Simulation summary

TS2 for the aqueous HO2⁻ oxidation of the Si-Si bond in the Si(SiH3)F2-SiH3 silicon cluster, 6 further explicit waters, etchant at 1 mol/L, multistep oxidation; at this point: H transfer | ωB97M-V/SMD//B3LYP-D4 | Wiberg bond order (WBO) of the silicon–silicon bond to the leaving group 0.89 | IAO charge on the central Si atom 1.18 e | IAO atomic charge on the departing Si atom 0.29 e
the second transition state in the aqueous cleavage of the Si-Si bond of SiH(NH2)2-SiH3 (a cluster model of silicon-rich nitride) by HF, 3 further explicit waters, etchant at 1 mol/L, associative path; at this point: 2 H transfers | ωB97M-V/SMD//B3LYP-D4 | Wiberg bond order (WBO) of the silicon–silicon bond to the leaving group 0.95 | IAO charge on the central Si atom 1.17 e | IAO atomic charge on the departing Si atom 0.34 e
transition state in the aqueous cleavage of the Si-Si bond of SiH(OSiH3)(SiH3)-SiH3 (a cluster model of silicon's native oxide) by HF with H3O⁺, 3 further explicit waters, etchant at 1 mol/L, its parts already together, direct path with no adduct; at this point: Si-F forms, Si-Si breaks and 4 H transfers | ωB97M-V/SMD//B3LYP-D4 | Wiberg bond order (WBO) of the silicon–silicon bond to the leaving group 0.41 | IAO charge on the central Si atom 1.07 e | IAO atomic charge on the departing Si atom -0.12 e | bond order (Wiberg) of the nascent Si–F bond 0.47
TS2 of the HF2⁻-mediated Si-Si bond cleavage in water for the silicon model cluster Si(SiH3)F2-SiH3, no further explicit waters, etchant at 1 mol/L, associative path; at this point: Si-Si breaks and H transfer | ωB97M-V/SMD//B3LYP-D4 | Wiberg bond order (WBO) of the silicon–silicon bond to the leaving group 0.41 | IAO charge on the central Si atom 1.51 e | IAO atomic charge on the departing Si atom -0.09 e
the second transition state in the aqueous oxidation of the Si-Si bond of SiH(SiH3)2-SiH3 (a cluster model of silicon) by H2O2, 4 further explicit waters, etchant at 1 mol/L, multistep oxidation; at this point: Si-O forms, Si-Si breaks, O-O breaks and 2 H transfers | ωB97M-V/SMD//B3LYP-D4 | Wiberg bond order (WBO) of the silicon–silicon bond to the leaving group 0.69 | IAO charge on the central Si atom -0.02 e | IAO atomic charge on the departing Si atom 0.66 e | bond order (Wiberg) of the nascent Si–O bond 0.17
intermediate in the aqueous cleavage of the Si-Si bond of Si(SiH3)(OH)2-SiH3 (a cluster model of silicon) by HF, 4 further explicit waters, etchant at 1 mol/L, associative path; at this point: adduct | ωB97M-V/SMD//B3LYP-D4 | Wiberg bond order (WBO) of the silicon–silicon bond to the leaving group 0.91 | IAO charge on the central Si atom 1.13 e | IAO atomic charge on the departing Si atom 0.31 e | new-bond Si–F Wiberg index 0.42